[r2SCAN+SOC] monoclinic LaAcK2Se4 (space group P2/m, #10): enthalpy of formation = -2.10 eV per atom